Simulation summary

RuCp2 adsorbed on Ru(0001) precovered with 3.8 NH per nm², cell cross-section 1.59 nm^2
functional: RPBE//rev-vdW-DF2
remark: the same calculation in rev-vdW-DF2 missed its lab check on clean surfaces
adsorption energy E_ads (negative = bound): 0.16 eV

amorphous In-Ga-Zn oxide (In:Ga:Zn = 1:3:6), O atom (bonded to 2 Ga and 1 Zn; 2.84 Å from the defect) at an O vacancy holding one H (charge -1; as H on metal; the missing O was bonded to 1 Ga and 3 Zn; nearest metals Ga at 1.8 Å, Zn at 2.0 Å, Zn at 2.0 Å, Zn at 2.6 Å and In at 3.3 Å)
functional: r²SCAN
remark: not checked against measurements; a learned potential made the glass; it may ionize in a larger cell; metals trap two of the electrons, and in HSE06 such forms are almost never as stable as charge +1; without the cell's charged background, about 0.2 eV higher per unit of positive charge; with the core hole its sign may differ
O 1s XPS binding energy shift (initial-state approximation) referenced to the mean of all O sites in the defect-free film: -0.02 eV
O 1s binding energy shift without final-state effects, relative to the same atom in the absence of the defect: 0.13 eV

adsorbed CH3NHCH2CH2N(CH3)CH3 on Al-terminated Ni2Al3(10-11)
functional: detailed balance with unit sticking on optB88-vdW//rev-vdW-DF2
remark: the same calculation in rev-vdW-DF2 missed its lab check on binding energies
log10 k_des (s⁻¹) at 200 °C: 0.0
log10 k_des (s⁻¹) at 300 °C: 3.4
log10 k_des (s⁻¹) at 400 °C: 5.8

the transition state of the gas-phase silylation Ga(CH3)3 + Si2Cl6 → Ga(SiCl3)(CH3)2 + SiCl3CH3, singlet path
functional: ωB97X-D3(BJ)
abs(ν_imag): 129 cm^-1
bond length d_Ga–Cl of the additional bond between the two reacting species: 2.56 Å
Mayer bond order of the additional Ga–Cl bond between the two reactants: 0.32
net charge of the first reactant fragment from Hirshfeld population analysis: 0.13 e

β-Si3N4(10-10), initially bare, with 2 N replaced by 3 O at 6.0 per nm², recoil ejection of SiO from the surface, SiO with its shared ligands kicked outward normal to the surface, its Si bonded to 3 surface O atoms and its O atoms making 1 bonds to surface Si, Si 2.42 Å under the uppermost atom, 1.32 nm², 0 K
functional: r2SCAN molecular dynamics
remark: not checked against measurements
estimated asymptotic outward kinetic energy of SiO for an initial recoil energy of 29.02 eV: 0.22 eV
estimated asymptotic outward kinetic energy of SiO for an initial recoil energy of 30.62 eV: 3.21 eV

a-In–Ga–Zn–O with cation ratio In:Ga:Zn = 10:1:1, O atom (bonded to 2 In and 2 Zn; to 3 In and 1 Zn without the defect; 3.34 Å from the defect) at an O vacancy (charge 0; the missing O was bonded to 4 In; nearest metals In at 1.8 Å, In at 2.0 Å, In at 2.4 Å, In at 2.7 Å and In at 3.9 Å)
functional: r²SCAN
remark: such values missed their lab check; a learned potential made the glass
¹⁷O C_Q: -2.59 MHz
asymmetry parameter η of the electric field gradient tensor: 0.17

hexagonal La2O3 [P-3m1], Bi on La's site, net spin 1 μB at charge -1 and 0 μB at charge -2
functional: r²SCAN
remark: one charge is never the lowest (negative U); the same atoms are lower as another defect; such energies were too low in their lab check
vertical photoionization energy for electron emission from charge state -2: 2.20 eV

an O vacancy with added Cl near the interface of amorphous HfO2 on amorphous SiO2, 1.2 Å into the amorphous HfO2 from interface 1
functional: HISS
remark: one site in one model; a nearby site is lower; a lower state of another sort isn't counted; a lower structure may be missing; includes a wider rearrangement of the stack; not checked against measurements
reaction energy for defect passivation using Cl2 molecules as source or sink of atoms, Fermi level at the middle of the amorphous HfO2 band gap (exothermic negative): -2.52 eV
reaction energy for passivating the defect with HCl and liberating 1/2 H2, Fermi level at the middle of the amorphous HfO2 band gap (exothermic negative): -1.50 eV

a shorted capacitor of tetragonal (P4mm) KNbO3 (001) between Ru-ended RuAl(001) electrodes, 16 cation planes thick, ending in NbO2 below and KO above, CsCl-type RuAl strained to fit the film, abrupt single-domain model, polarized away from the top interface
functional: r2SCAN+rVV10
remark: not checked against measurements; the electrode is strained by up to 5.8%; carriers spilled into the film in r2SCAN+rVV10, so barriers and fields reflect a pinned band edge, not the interface
out-of-plane polarisation P⊥ (film-centre structure, zero field): 32.0 μC cm⁻²

hydroxylated monoclinic HfO2 (-111) facet with 2.3 terminal OH and 2.3 μ-OH groups per nm², surface O atom (bonded to W of the adsorbate; accepting an H bond from O; 0.7 Å above the adsorbate-free surface's top heavy atom) beside the adsorbed product of the step O-H* + WCl5 → O-WCl4* + HCl, adsorbed at a surface density of 0.76 × 10¹⁴ per cm²
functional: r2SCAN+rVV10
remark: the product may have lower forms
d(O–W_ads): 1.70 Å
H···A distance as acceptor A in O–H···A: 1.69 Å

one Ga atom on free-standing monolayer 1H-WS2 with two neighbouring empty S columns, where it lands, in a periodic sheet of 77 atoms
functional: HSE06+rVV10 on r2SCAN+rVV10 geometries
highest occupied level relative to vacuum on the atom side: -5.62 eV
E_LUMO − E_vac (atom side): -4.70 eV

amorphous In-Ga-Zn oxide (In:Ga:Zn = 1:2:1), O atom (bonded to 2 Ga and 1 Zn; 3.25 Å from the defect) at an O vacancy holding one H (charge +1; as H on metal; the missing O was bonded to 2 Ga and 1 Zn; nearest metals Ga at 1.6 Å, Zn at 2.6 Å, Ga at 2.7 Å, Ga at 2.9 Å and Ga at 3.1 Å)
functional: HSE06 on r2SCAN geometries
remark: such values missed their lab check; a learned potential made the glass
¹⁷O C_Q: 5.65 MHz

wet-etch step cleaving the Si-H bond of SiH2(GeH3)-H (SiGe cluster model) with OH⁻ and N(CH3)4⁺ in water, explicit solvation by 3 extra waters, 1 molar etchant in preassociated form, associative channel
functional: ωB97M-V/SMD//B3LYP-D4
remark: this method missed its lab check; in ωB97M-V/SMD it lies below a neighboring minimum, so is no barrier from that side
Gibbs free energy of TS3 (H transfer) relative to the separated reactants at 25 °C: 45.0 kJ mol⁻¹

rutile GeO2, aluminum–gallium defect pair (Al_Ge–Ga_Ge), charge 0, spin 1, about Cs symmetry, nucleus: O with 2 Ge at 1.86 to 1.88 Å and 1 Al at 1.87 Å, 2.62 Å from the atom with the most spin, mean of 2 alike
functional: DD-PBE0 on HSE06 geometries
isotropic ¹⁷O hyperfine constant A_iso: -2.02 MHz
anisotropic part b of the ¹⁷O hyperfine interaction (A∥ = a_iso + 2b): -2.67 MHz
CQ(¹⁷O): 6.28 MHz
∫(ρ↑ − ρ↓) dV over the atom's Voronoi cell: 0.027 electrons

reaction 3/2 Pt(s) + O2(g) → 1/2 Pt3O4(s)
functional: r2SCAN+rVV10//rev-vdW-DF2
remark: not checked against measurements
reaction energy (electronic): -2.03 eV
reaction free energy ΔG(T = 200 °C, pi = 1 bar for each gas): -1.09 eV
reaction free energy ΔG(T = 300 °C, pi = 1 bar for each gas): -0.90 eV
reaction free energy ΔG(T = 400 °C, pi = 1 bar for each gas): -0.72 eV

diamond-cubic Ge [Fd-3m], substitutional gold dopant
functional: HSE06
remark: an unsure finite-size correction; unreliable, as a larger cell changes the relaxation energy greatly; this method missed its lab check on levels
lattice relaxation energy for electron capture by the 0 charge state: 0.18 eV